First-principles data

Task: estimate the transition-state theory on ωB97M-V//r2SCAN+rVV10 result for (cyclopentadienyl)tris(dimethylamido)hafnium adsorbed on a full inhibitor layer of butyltrihydroxysilane (bound by Si(nBu)(OH)3 + OH* → SiC4H11O3* + H2O; 4.2 per nm²), less one molecule per cell, on amorphous HfO2 film surface with an areal OH density of 6.7/nm² (1.19 nm² cell) (remark: not checked against measurements; one patch of a glass that a learned potential made; the reference layer relaxed to a lower form; with estimated vibrations).
Answer: Arrhenius activation energy for molecular desorption (250 °C) 0.97 eV, common logarithm of k_des in s⁻¹ for the molecularly adsorbed species leaving intact at 150 °C 7.5, common logarithm of k_des in s⁻¹ for the molecularly adsorbed species leaving intact at 250 °C 9.7 and common logarithm of k_des in s⁻¹ for the molecularly adsorbed species leaving intact at 350 °C 11.2